Task: estimate the DFT (PBEsol) result for Ca3GaN [Pm-3m].
Answer: bulk modulus 54 GPa